Computed values

DFT (r2SCAN) predicts that orthorhombic SrPd2In5 in No. 71 (remark: without LO-TO splitting) has a highest zone-center phonon of 211 cm-1.